Calculated properties

r²SCAN+rVV10 and r²SCAN predicts that Tl₂HgSnSe₄ (I-42m, no. 121) has a highest longitudinal piezoelectric constant e of 0.28 C/m2, a longitudinal piezoelectric d constant maximised over direction of 10.7 pC/N, a highest piezoelectric d constant for shear deformation of 19.6 pC/N, a hydrostatic charge coefficient dh (absolute value) of 0.0 pC/N, a longitudinal g_max of 45.4 mV m/N and a maximum thickness-mode electromechanical coupling coefficient k_t² of 0.7 %.
r²SCAN gives Y₆ZnSi₂S₁₄ (P3, no. 143) a highest longitudinal piezoelectric constant e of 2.15 C/m2, a longitudinal piezoelectric d constant maximised over direction of 65.1 pC/N, a highest piezoelectric d constant for shear deformation of 70.8 pC/N, a hydrostatic charge coefficient dh (absolute value) of 14.3 pC/N, a longitudinal g_max of 179 mV m/N and a maximum thickness-mode electromechanical coupling coefficient k_t² of 22.7 %.